Formula  Symmetry  Case  Method  E_vac − E_CBM [eV]
orthorhombic Ge2Si(110)  Cmc21, #36  slab thickness 11.8 Å, H-passivated  GGA-PBEsol  3.53